[PBEsol] LaIrSbO6 (space group P-31c, No. 163): volume = 13.9 Å³ per atom
[LDA] SnMoSe3Te (space group Pm, No. 6): density of states within about 0.2 eV of the Fermi level = 0.588 states/eV per atom
[r2SCAN] Ba7In3O2 (space group Cmmm): volume = 33.5 Å³ per atom
[PBEsol] Lu2Se3 (space group R-3m, No. 166), constrained to the Lu2S3 lattice: calculated smallest direct gap = 1.530 eV
[r2SCAN] LaZr2Pd2 (space group I4/mmm): density = 7.501 g/cm³, mean distance to the nearest neighbour = 2.868 Å, lattice constant a = 4.678 Å, lattice constant c = 10.81 Å, mean distance from the Pd site to its 5 nearest neighbours = 2.701 Å
[PET-OMAD-S (machine-learned potential)] ZnIn4As4S (space group R3m, No. 160): formation energy = -0.27 eV per atom
[PBEsol] Pb2Cd3SeTe4 (space group I4mm, No. 107), at 6 GPa: volume = 26.2 Å³ per atom
[PBEsol] Cs2RbIrO6 (space group Fm-3m): bulk modulus = 38 GPa